{"formula": "aluminum oxide Al₂O₃", "sg": "R3m, #160", "expt.": "Al2O3 (phase not stated): band gap 9.0 eV (approximate)", "xc": "HSE06@PBE", "calculated largest eigenvalue gap in the neighborhood of the Fermi level [eV]": 5.711, "calculated gap between the highest occupied and lowest unoccupied levels [eV]": 5.711}